Calculated properties

When Ni$_3$Pd (Pm-3m, cubic) (using the PdPt$_3$ cell parameters) is calculated with WC (remark: doubtful), the mean magnitude of the group velocity on the Fermi surface is 1.831 10⁵ m/s. We ran RPBE on SnZrGe2 (P-4m2) and found that its mean magnitude of the group velocity on the Fermi surface is 3.493 10⁵ m/s, its C$_{11}$ is 60.58 GPa, its C$_{12}$ is 35.35 GPa, its C$_{13}$ is 41.83 GPa, its C$_{33}$ is 67.12 GPa and its C$_{44}$ is -1.67 GPa. We ran DFT (PBE) on 4H-copper (P6$_3$/mmc, hexagonal) and found that its mean magnitude of the group velocity on the Fermi surface is 9.710 10⁵ m/s. When IrCo$_3$ (Pm-3m, cubic) (using the TaCo$_3$ cell parameters) is calculated with PW91 (remark: doubtful), the mean magnitude of the group velocity on the Fermi surface is 2.779 10⁵ m/s. We ran DFT (PBE) on AgAlTe2 (P-3m1) (+3% biaxial strain in the (0001) plane) and found that its mean magnitude of the group velocity on the Fermi surface is 3.748 10⁵ m/s, its total energy per atom referenced to zero strain is 10.18 meV/atom and its direction-averaged in-plane stress σ$_{ip}$ (positive for tension) is 2.112 GPa. We ran DFT (PBEsol) on PtCdSeTe (P4/mmm, tetragonal) (using the PtGeSeTe cell parameters) (remark: doubtful) and found that its mean magnitude of the group velocity on the Fermi surface is 9.214 10⁵ m/s. When L12 Mg$_3$In (Pm-3m, cubic) is calculated with DFT (PBE) (remark: doubtful), the mean magnitude of the group velocity on the Fermi surface is 10.49 10⁵ m/s. When iridium ditelluride (IrTe$_2$) (P-3m1, trigonal) is calculated with WC (remark: doubtful), the mean magnitude of the group velocity on the Fermi surface is 5.798 10⁵ m/s. We ran revPBE on AuTlTe$_2$ (I-4m2, tetragonal) (biaxial ε$_∥$ = -2.25%, (001) plane) and found that its mean magnitude of the group velocity on the Fermi surface is 6.586 10⁵ m/s. We ran optB88-vdW on InBSb$_2$ (R3m, rhombohedral) (remark: doubtful) and found that its mean magnitude of the group velocity on the Fermi surface is 4.529 10⁵ m/s. When Cu3Au-type PdAu$_3$ is calculated with DFT (PBE), the mean magnitude of the group velocity on the Fermi surface is 8.035 10⁵ m/s, the Drude plasma energy ħω_p averaged over directions is 6.866 eV and the direction-averaged resistivity scaling figure of merit (ρ$_{0λ}$) is 9.997 10⁻¹⁶ Ω m². We ran DFT (PBEsol) on GeTiCSn (P3m1, trigonal) (using the GeSiCSn cell parameters) and found that its mean magnitude of the group velocity on the Fermi surface is 1.933 10⁵ m/s. We ran DFT (PBE) on L12 hafnium trialuminide (remark: doubtful) and found that its mean magnitude of the group velocity on the Fermi surface is 7.619 10⁵ m/s. When LiCuF$_2$ (P4/mmm, tetragonal) is calculated with DFT (PBEsol), the mean magnitude of the group velocity on the Fermi surface is 2.061 10⁵ m/s. When ordered Sn$_{0.5}$Ge$_{0.5}$N (P-6m2, hexagonal) (using the ZnGeN$_2$ cell parameters) is calculated with DFT (LDA) (remark: doubtful), the mean magnitude of the group velocity on the Fermi surface is 5.026 10⁵ m/s. When TlGaBi$_2$ (P4/mmm, tetragonal) (uniaxial strain ε = -1.6% along [100]) is calculated with DFT (PBE) (remark: doubtful), the mean magnitude of the group velocity on the Fermi surface is 6.088 10⁵ m/s and the total energy per atom referenced to zero strain is 0.515 meV/atom.